PBEsol on r2SCAN geometries run on bare Si0.5Ge0.5(100), with buckled dimers (p(2×2)), one impact of a neutral 50 eV Ar atom, incident at 55° from the normal, on a line that passes 0.66 Å from Si 3.0 Å below the top and 1.91 Å from Si 1.8 Å below the top, slab at 0 K (remark: not checked against measurements; not converged with the k-mesh; one trajectory, not a mean) finished: lasting energy change (of the relaxed slab and whatever left it, at rest, over the untouched slab and the free projectile) = 7.28 eV